| Formula | Symmetry | System | Theory | Remark | Result |
|---|---|---|---|---|---|
| ScCoSr<sub>2</sub>AsO<sub>3</sub> | P4/nmm | La as a dilute alloying solute | r²SCAN | it replaces Sr | solution energy at the solubility limit 0.35 eV; volume change -1.5 Å³ per solute atom |
| δ-tantalum mononitride | - | dilute fluorine replacing nitrogen (FN) | r²SCAN | - | solution energy at the solubility limit 1.87 eV; volume change 7.6 Å³ per solute atom |
| CdI2-type hafnium ditelluride | - | Cu as a dilute alloying solute | r2SCAN+rVV10 | it replaces Hf | solution energy at the solubility limit 1.32 eV; volume change -5.8 Å³ per solute atom; solute magnetic moment 0.3 Bohr magnetons |
| Pd<sub>2</sub>Mo<sub>3</sub>N | P4<sub>1</sub>32 | Ca as a dilute alloying solute | r²SCAN | it replaces Mo | solution energy at the solubility limit 2.66 eV; volume change 7.4 Å³ per solute atom |
| TiSi (titanium monosilicide) | Cmcm | As as a dilute alloying solute | r²SCAN | it replaces Si | solution energy at the solubility limit 0.88 eV; volume change 1.9 Å³ per solute atom |
| SmRhSn | P-62m | dilute Sc solute | r²SCAN | it replaces Sm | solution energy at the solubility limit 0.37 eV; volume change -7.8 Å³ per solute atom |
| V<sub>3</sub>Se<sub>4</sub> | C2/m | Ga as a dilute alloying solute | r²SCAN | it replaces V | solution energy at the solubility limit 0.67 eV; volume change 5.5 Å³ per solute atom |
| NiPtZn3Sn2 | P63/mmc | dilute Cu solute | r²SCAN | it replaces Zn | solution energy at the solubility limit -0.06 eV; volume change -3.2 Å³ per solute atom |